Simulation summary

Formula	Space group	Theory	Young's modulus [GPa]
As4B30PSi4	#2	r2SCAN+rVV10	324
BaGa2La2O8Pb	#4	DFT (r2SCAN)	118
Ge4O18Si5	#5	DFT (r2SCAN)	83
AsGaGe2Si4	#160	DFT (r2SCAN)	146
AgCdHgInS4	#82	r2SCAN+rVV10	40
KNaO6OsRu	#148	r2SCAN+rVV10	93
Ca2P6Pt4Sr3Zn2	#164	DFT (r2SCAN)	111
CsTaW6SbO24(NO2)	P1	r2SCAN+U	165
ordered Sr0.5Ca0.5Ta1.5Nb0.5Si4O14	#1	DFT (r2SCAN)	128